DFT results

With PBEsol+DMFT, we obtain for gamma′-TaCo$_{3}$ (biaxial ε$_{∥}$ = +0.75%, (001) plane) a computed band gap of 0.00 eV.
With PBEsol, we obtain for RaSrBr$_{4}$ (R$\bar{3}$m) a formation energy of -2.31 eV per atom.
Calculations on RbScSnBr$_{6}$ (P312) with TASK yield a computed band gap of 3.34 eV.
Calculations on B11 TiAu with LDA yield a formation energy of -0.50 eV per atom.
Calculations on HfGeO$_{4}$ (hafnium germanate) (Pmn2$_{1}$) with PET-OMat-S (machine-learned potential) yield a shear modulus (Hill average) of 111.5 GPa, a Young's modulus (Hill average) of 283.4 GPa, a Poisson's ratio (Hill average) of 0.271, a longitudinal speed of sound in a polycrystal of 6.761 km/s, a transverse speed of sound in a polycrystal of 3.788 km/s and an elastic Debye temperature of 560.6 K.
Calculations on Ba$_{2}$RhVO$_{6}$ (Fm$\bar{3}$m) (lattice parameters set to Ba$_{2}$RhTaO$_{6}$ values) with AM05 (remark: doubtful: the gap is so narrow that the bands may be crossed or inverted) yield a computed smallest direct gap of 0.051 eV.
With evGW0@r2SCAN, we obtain for ScGa$_{2}$AlN$_{4}$ (Cmmm) (+3% equibiaxial strain in (010), other strain components zero) a computed smallest direct gap of 1.139 eV.
Calculations on Al5N2As3 (Cm) with PBEsol yield a formation energy of -0.62 eV per atom.
Calculations on Sr4Sc4In3Ga (I4mm) (-1% uniaxial strain along [110]) with LDA yield a density of states within about 0.4 eV of the Fermi level of 0.815 states/eV per atom.
With r2SCAN, we obtain for Ca2InNi2 (Immm) (remark: without LO-TO splitting) a highest zone-center phonon frequency of 203 cm⁻¹.
With PBEsol, we obtain for B$_{2}$Ga$_{2}$Al$_{3}$P$_{7}$ (R3m) a transverse speed of sound in a polycrystal of 4.288 km/s and an elastic Debye temperature of 543.3 K.
Calculations on MgPt3Se8 (R-3m) with r2SCAN+D3(BJ)-ATM yield a volume of 22.0 Å³ per atom.
With LDA, we obtain for EuGe2-type calcium disilicide a formation energy of -0.44 eV per atom. As measured, CaSi2 (C12, R-3m) has a formation enthalpy of -151 kJ/mol (298 K).
Calculations on CaMg$_{2}$P$_{2}$ (P$\bar{3}$m1) (uniaxial strain ∥ [0001]: -1.2%) with B3PW91 yield a volume of 21.4 Å³ per atom.
With LDA, we obtain for antiperovskite Mn$_{3}$ZnN a net magnetic moment of 0.62 μB per atom.
With PBEsol, we obtain for Mg$_{3}$CdHg$_{2}$Se$_{6}$ (C2/m) (remark: without LO-TO splitting) a highest zone-center phonon frequency of 283 cm⁻¹.
Calculations on Zn$_{2}$Sn$_{2}$AsSb$_{3}$ (C2) with r2SCAN yield a volume of 29.9 Å³ per atom.
Calculations on InBNP (P3m1) (under 5 GPa) with PBEsol0 yield a computed smallest direct gap of 1.504 eV.
Calculations on PdAuSn (I4mm) (lattice parameters set to AgAuSn values) with HISS yield a density of states within about 0.2 eV of the Fermi level of 0.332 states/eV per atom.
Calculations on W$_{2}$GeC (P6$_{3}$/mmc) with PET-OMat-S (machine-learned potential) yield a lowest optical phonon at the zone centre (negative if imaginary) of 51.93 cm⁻¹.
With LDA, we obtain for HfNbPtS$_{6}$ (P3m1) (lattice parameters set to HfTiPtS$_{6}$ values) a density of states within about 0.2 eV of the Fermi level of 0.307 states/eV per atom.
Calculations on Ti$_{2}$InO (P6$_{3}$/mmc) with optB86b-vdW yield a volume of 14.3 Å³ per atom.
With PET-OMat-S (machine-learned potential), we obtain for MgZnS$_{2}$ (P$\bar{4}$m2) (biaxial ε$_{∥}$ = +2%, (001) plane) an energy relative to the unstrained cell of 3.745 meV/atom and a mean in-plane stress, positive in tension of 1.368 GPa.
Calculations on SrHfV$_{2}$O$_{8}$ (P$\bar{3}$m1) with PET-MAD-S 1.6 (machine-learned potential) (remark: without LO-TO splitting) yield a highest zone-center phonon frequency of 955 cm⁻¹.
With r2SCAN, we obtain for Ni$_{4}$ZnCuAl$_{2}$ (Cmmm) a volume of 11.4 Å³ per atom.
With HSE06, we obtain for HfSiC$_{2}$ (Pmc2$_{1}$) (biaxial ε$_{∥}$ = -1.2%, (001) plane) a computed smallest direct gap of 1.078 eV, an energy relative to the unstrained cell of 4.060 meV/atom and a mean in-plane stress, positive in tension of -4.139 GPa.
With PBEsol, we obtain for LiInC (F$\bar{4}$3m) a computed smallest direct gap of 0.156 eV.
Calculations on Sc$_{3}$RuAg$_{2}$ (P4/mmm) with WC yield a volume of 18.2 Å³ per atom.
With SevenNet-l3i5 (machine-learned potential), we obtain for MgSm₃Y₂ (P4/mmm, #123) a formation energy of -0.03 eV per atom.
Calculations on LaCuSn (F$\bar{4}$3m) with PET-OMAD-S (machine-learned potential) yield a shear modulus (Hill average) of 24.19 GPa, a Young's modulus (Hill average) of 65.20 GPa, an elastic constant C11 of 135.9 GPa, an elastic constant C12 of 39.06 GPa, an elastic constant C44 of 14.59 GPa and a Poisson's ratio (Hill average) of 0.348.
With rMS-RPBEl, we obtain for As$_{4}$Se$_{3}$Te$_{3}$ (Cm) a computed band gap of 0.38 eV. As measured, As2Se1.5Te1.5 (alloy, amorphous) has an optical gap of 0.94 eV (optical absorption edge).
With PET-MAD-S 1.6 (machine-learned potential), we obtain for Y2Zr4Pt5Rh (I4/mmm) a volume of 19.6 Å³ per atom.